Simulation summary

In3GaP4 (P-43m), -3% strain applied along the [110] axis | PBE+D3(BJ) | energy relative to the unstrained structure: 7.021 meV per atom | axial stress under uniaxial loading (tensile positive): -3.014 GPa
defect chalcopyrite CdGa2S4, +3% strain along [100], no Poisson relaxation | DFT-PBEsol | energy relative to the unstrained structure: 3.244 meV per atom | axial stress under uniaxial loading (tensile positive): 1.678 GPa
InAlGa3Sb5 (Pm), +1% uniaxial strain along [001] | CHGNet 0.3.0 (machine-learned potential) | energy relative to the unstrained structure: 0.040 meV per atom | axial stress under uniaxial loading (tensile positive): 0.145 GPa
CaZrO3 (Cm), under biaxial strain of -2.4% in the (010) plane, other dimensions fixed | MACE-MPA-0 (machine-learned potential) | energy relative to the unstrained structure: 13.86 meV per atom | average in-plane normal stress (+ tensile, − compressive): -7.464 GPa
SnGe3 (P3m1), +1% strain applied along the [0001] axis | GFN1-xTB (tight binding) | energy relative to the unstrained structure: 0.650 meV per atom | axial stress under uniaxial loading (tensile positive): 0.756 GPa
GaAlAsSb (P3m1), (0001) plane strained biaxially by -2% | MACE-MPA-0+D3(BJ) (machine-learned potential) | energy relative to the unstrained structure: 8.701 meV per atom | average in-plane normal stress (+ tensile, − compressive): -2.784 GPa
ZnPb3O4 (P4mm), +1% strain applied along the [100] axis | PET-OMAD-S+D3(BJ) (machine-learned potential) | energy relative to the unstrained structure: 0.018 meV per atom | axial stress under uniaxial loading (tensile positive): 0.037 GPa
W2S3Se (Cm), +2% biaxial strain in the (100) plane | PET-OMAD-S+D3(BJ) (machine-learned potential) | energy relative to the unstrained structure: 12.61 meV per atom | average in-plane normal stress (+ tensile, − compressive): 5.773 GPa
CdZnO2 (P3m1), +1.2% biaxial strain in the (0001) plane | DFT-PBE | energy relative to the unstrained structure: 1.494 meV per atom | average in-plane normal stress (+ tensile, − compressive): 1.319 GPa
Al4TeSeS2 (P3m1), under biaxial strain of +1.5% in the (0001) plane, other dimensions fixed | PBE+D3(BJ) | energy relative to the unstrained structure: 3.839 meV per atom | average in-plane normal stress (+ tensile, − compressive): 1.696 GPa
Ga4P3N (Cm), (010) plane strained biaxially by -1.2% | GFN1-xTB (tight binding) | energy relative to the unstrained structure: 2.676 meV per atom | average in-plane normal stress (+ tensile, − compressive): -1.789 GPa
LaAlSi (I41md), (001) plane strained biaxially by +1% | DFT-r2SCAN | energy relative to the unstrained structure: 2.138 meV per atom | average in-plane normal stress (+ tensile, − compressive): 1.504 GPa
zinc-blende BP (F-43m), -3% uniaxial strain along [110], other dimensions held | DFT-r2SCAN | energy relative to the unstrained structure: 14.65 meV per atom | axial stress under uniaxial loading (tensile positive): -13.61 GPa
Ge2Si3 (R3m), -2.4% biaxial strain in the (0001) plane | DFT-PBE | energy relative to the unstrained structure: 15.35 meV per atom | average in-plane normal stress (+ tensile, − compressive): -4.947 GPa
Sc2NbVAl4Sb4 (C222), under biaxial strain of +1.6% in the (010) plane, other dimensions fixed | MACE-MPA-0 (machine-learned potential) | energy relative to the unstrained structure: 5.859 meV per atom | average in-plane normal stress (+ tensile, − compressive): 2.809 GPa
WN (P63mc), +2% strain applied along the [0001] axis | PET-OMat-S (machine-learned potential) (remark: doubtful) | energy relative to the unstrained structure: 7.266 meV per atom | axial stress under uniaxial loading (tensile positive): 11.89 GPa
Mg4SeTe3 (Cm), +3% biaxial strain in the (001) plane | PET-OMAD-S (machine-learned potential) | energy relative to the unstrained structure: 7.905 meV per atom | average in-plane normal stress (+ tensile, − compressive): 1.330 GPa
BiSbS3 (C2), under biaxial strain of +3.6% in the (100) plane, other dimensions fixed | CHGNet 0.3.0 (machine-learned potential) (remark: doubtful: it relaxed to a cell whose proportions differ from the given one's by over 8%) | energy relative to the unstrained structure: 5.967 meV per atom | average in-plane normal stress (+ tensile, − compressive): 0.871 GPa
Fe3Ni5Zn2 (P4/mmm), (001) plane strained biaxially by -1.5% | PET-OMat-S (machine-learned potential) | energy relative to the unstrained structure: 2.767 meV per atom | average in-plane normal stress (+ tensile, − compressive): -2.639 GPa
MgZn5O6 (P31m), (10-10) plane strained biaxially by +1% | PET-OMAD-S (machine-learned potential) | energy relative to the unstrained structure: 1.348 meV per atom | average in-plane normal stress (+ tensile, − compressive): 1.834 GPa
B11 TiAg (P4/nmm), -1.5% strain applied along the [100] axis | EAM (force field) | energy relative to the unstrained structure: 1.179 meV per atom | axial stress under uniaxial loading (tensile positive): -1.462 GPa
Ba3Ti2SnO9 (Cmmm), +1% biaxial strain in the (001) plane | rigid-ion Morse (force field) | energy relative to the unstrained structure: 1.973 meV per atom | average in-plane normal stress (+ tensile, − compressive): 2.348 GPa
rock-salt ZnO, (001) plane strained biaxially by +1.5% | DFT (LDA) | energy relative to the unstrained structure: 3.970 meV per atom | average in-plane normal stress (+ tensile, − compressive): 4.342 GPa
MoW3S8 (Imm2), (001) plane strained biaxially by +1.6% | MACE-MPA-0+D3(BJ) (machine-learned potential) | energy relative to the unstrained structure: 4.825 meV per atom | average in-plane normal stress (+ tensile, − compressive): 2.612 GPa